DFT results

RhPd5 (010) (Cmmm, #65), film thickness 11.6 Å
functional: r2SCAN+D3(BJ)-ATM
work function Φ: 5.0 eV

Au2SnBi (Pmmn), (100) surface, 6.6 Å film
functional: r2SCAN
work function Φ: 4.5 eV